First-principles data

HSE06 run on orthorhombic Y2Pt3ZnGa4 in C222, No. 21, nickel on the platinum site (4-fold site), site fraction 1/9 finished: substitution energy = 1.28 eV
rMS-RPBEl run on tetragonal HfPd9Bi2 in P4/mmm, No. 123 finished: DOS within ~0.4 eV of E_F = 0.480 states/eV per atom